Compound & Symmetry & Case & Method & Remark & Result & observed \\
\hline
BiNbTe3Se & #31 & - & PBE+D3(BJ) & - & density of states within about 0.4 eV of the Fermi energy 0.492 states/eV per atom & - \\
SnGeO$_{4}$ (100) surface & I$\bar{4}$m2 & 3.9 Å thick & RPBE & doubtful: it includes the strain energy of another functional's geometry & surface energy per unit area 0.46 J/m^2 & - \\
CdZnS$_{2}$ (11$\bar{2}$0) surface & R3m & 6.0 Å thick & DFT-PBE & - & electron affinity (EA) 3.97 eV & - \\
Ge$_{4}$S$_{3}$Se$_{5}$ & C2 & - & DFT-PBE & doubtful & hole effective mass (harmonic mean over directions) 1.685 m_e & - \\
HfWO4 & Cmmm & (010) surface, 7.0 Å film & DFT (LDA) & - & density of states within about 0.2 eV of the Fermi energy 0.712 states/eV per atom & - \\
WReS$_{3}$Te & P2$_{1}$/m & Se substitutional on S (site 3 of 3), site fraction 1/12 & optB88-vdW & - & density of states within about 0.4 eV of the Fermi energy 0.384 states/eV per atom & - \\
HfZr2TiNbN5 & Imm2 & - & DFT (LDA) & - & density of states within about 0.4 eV of the Fermi energy 0.392 states/eV per atom & - \\
BiSbTe3 & P21/m & sheet, 2 layers & PET-MAD-S 1.6+D3(BJ) (machine-learned potential) & - & cleavage energy 0.33 J/m^2 & - \\
Nb$_{3}$N$_{5}$ (001) surface & Cmcm & 10.3 Å thick & PW91 & - & E$_{vac}$ − E$_{VBM}$ 4.61 eV & - \\
LaB$_{2}$C$_{2}$ & P4/mbm & - & DFT-PBEsol & - & density of states within about 0.4 eV of the Fermi energy 0.195 states/eV per atom; G$_{H}$ 121.7 GPa; Young's modulus E in the Hill approximation 295.8 GPa; elastic constant C$_{11}$ 438.1 GPa; elastic constant C$_{12}$ 179.1 GPa; elastic constant C$_{13}$ 57.99 GPa & - \\
MgZnSe$_{2}$ & P3m1 & - & DFT-PBE & - & K$_{0}$ 50 GPa & - \\
Mg$_{5}$Zn$_{3}$O$_{8}$ & I4/mmm & - & DFT-PBE & doubtful: it includes the strain energy of another functional's geometry & energy of mixing ΔE$_{mix}$ (reference states: ZnO and MgO, both in space group Fm$\bar{3}$m) -5.792 meV atom⁻¹ & - \\
Si$_{2}$CGe (11$\bar{2}$0) surface & P3m1 & 8.5 Å thick & DFT-PBEsol & doubtful & density of states within about 0.2 eV of the Fermi energy 0.173 states/eV per atom & - \\
InOBr & Pmmn & S substituting for Br, 12.5% S & r2SCAN+D3(BJ) & - & total magnetization of the cell 1.001 Bohr magnetons; largest atomic spin magnetic moment 0.545 Bohr magnetons & - \\
HfZr$_{3}$O$_{8}$ & Amm2 & neutral O monovacancy (site 4 of 6), pure-element reservoirs, 24-atom supercell & SevenNet-0 (machine-learned potential) & - & ΔE$_{f}$ 6.00 eV & - \\
Hf$_{2}$S$_{3}$Se & P3m1 & - & PBE+D3(BJ) & - & cell parameter a 3.632 Å; c-axis length 11.82 Å & - \\
RuNbO4 & Cmmm & - & PBEsol+U & - & density of states within about 0.4 eV of the Fermi energy 0.652 states/eV per atom; spin polarization ratio near the Fermi energy -8.19 %; largest atomic spin magnetic moment 0.140 Bohr magnetons & - \\
LiCdGa$_{2}$ & P2/m & neutral Ga monovacancy (site 2 of 2), 24-atom supercell & r2SCAN+D3(BJ) & doubtful: the k-mesh, or the interpolation on it, may be too coarse & density of states within about 0.4 eV of the Fermi energy 0.301 states/eV per atom & - \\
monoclinic Cu$_{2}$GeS$_{3}$ & - & - & DFT-PBEsol & - & cell parameter a 6.402 Å; b 11.16 Å; c-axis length 6.435 Å; mass per unit volume 4.527 g/cm3; mean nearest-neighbour distance 2.247 Å; conventional unit-cell parameter β 109.2 deg & a = 5.3 Å (on the paper's own axes), density = 4.36 g/cm³ \\
BiSeI & Pnma & - & DFT-HSE06 & - & calculated E$_{g}$ 2.24 eV & optical gap = 1.28 eV (optical absorption) \\
Hf$_{3}$ZrO$_{8}$ & Pmm2 & Nb substitutional on Hf (site 2 of 2), site fraction 1/6 & DFT (LDA) & - & largest atomic spin magnetic moment 0.440 Bohr magnetons & - \\
Tl$_{3}$AsSe$_{2}$S (010) surface & Cm & 9.6 Å thick & DFT-r2SCAN & - & surface energy per unit area 0.24 J/m^2 & - \\
body-centered cubic V (110) surface & - & 4.2 Å thick & EAM (force field) & - & surface energy per unit area 2.10 J/m^2 & V (bcc, Im-3m): mean surface energy = 2.5 J/m² \\
Cu$_{3}$In$_{2}$AlO$_{6}$ (100) surface & C2/m & 10.1 Å thick & MACE-MPA-0+D3(BJ) (machine-learned potential) & - & surface energy per unit area 1.50 J/m^2 & - \\
SnPtS2Te2 & Cm & Br substituting for Te (site 3 of 3), 1 in 8 & PBE0 & doubtful: the step to a band edge, which was taken from another method's bands, may not hold here & calculated occupied-unoccupied gap 0.000 eV & - \\
MgHgSe$_{2}$ (11$\bar{2}$0) surface & P3m1 & 6.4 Å thick & DFT (LDA) & - & mean nearest-neighbour distance 2.527 Å; distance between the top and bottom atomic planes of the slab 4.684 Å; minimum nearest-neighbour distance 2.488 Å & - \\
NiSBr & Pmmn & - & rev-vdW-DF2 & - & density of states within about 0.2 eV of the Fermi energy 0.578 states/eV per atom & - \\
Sn2SSe3 & Cm & sheet, 1 layer & PBEsol+D3 & doubtful: it includes the strain energy of another functional's geometry & formation energy per atom -0.33 eV/atom & - \\
RhAl3 & Pm-3m & (111) surface, 6.7 Å film & DFT-PBEsol & - & density of states within about 0.2 eV of the Fermi energy 0.422 states/eV per atom & - \\
NbNiAl$_{2}$ (100) surface & I$\bar{4}$m2 & 3.8 Å thick & DFT-r2SCAN & - & workfunction 3.96 eV & - \\
Al$_{2}$In$_{2}$PAs$_{3}$ & Pmm2 & - & DFT-PBEsol & - & V/N 25.0 Å^3/atom & - \\
ThCr2Si2-type BaPd$_{2}$As$_{2}$ (100) surface & - & 8.9 Å thick & DFT (LDA) & doubtful: it includes the strain energy of another functional's geometry & surface energy per unit area 0.96 J/m^2 & - \\